Simulation summary

[r2SCAN] HfZr4C4 in P41: mass density = 7.55 g cm⁻³, energy relative to competing phases = -1 meV atom⁻¹, atomization energy per atom = 7.59 eV/atom, density of states at the Fermi level = 0.23 per eV per atom
[r2SCAN] Ti2Mo3Mn6In in Immm: rigidity modulus = 50 GPa, Young's modulus = 130 GPa
[r2SCAN+U] MnFe3F12 in C2/c: maximum magnetic moment on an individual atom = 4.07 Bohr magnetons, magnetization = 0.00 T, energy of the lowest non-ferromagnetic order relative to the ferromagnetic state = -96 meV per magnetic atom
[r2SCAN+U] CoGaO3 in R3c, NM calculation: atomic volume = 9 Å³/atom
[r2SCAN+U] Y2VMoO6 in R3: maximum magnetic moment on an individual atom = 1.69 Bohr magnetons, magnetization = 0.00 T, energy of the lowest non-ferromagnetic order relative to the ferromagnetic state = -23 meV per magnetic atom
[r2SCAN+rVV10] Hg2ZnO3 in Pc: E_form = -0.8 eV/atom
[r2SCAN] MgMoO in P21/m: calculated electronic band gap = 0.0 eV
[r2SCAN+U] trirutile LiFe2F6 in P42nm: maximum magnetic moment on an individual atom = 4.08 Bohr magnetons, magnetization = 0.00 T, energy of the lowest non-ferromagnetic order relative to the ferromagnetic state = -36 meV per magnetic atom
[r2SCAN+U] MgMnVO4 in Imma: mass density = 4.24 g cm⁻³, energy relative to competing phases = -9 meV atom⁻¹
[r2SCAN] Ca3LaZrNb3O12 in Pc: calculated electronic band gap = 0.0 eV
[r2SCAN+rVV10] Ag4PtSe3 in P-1: atomic volume = 20 Å³/atom
[r2SCAN+U] BaMnCrO6 in Pmc21: atomic volume = 14 Å³/atom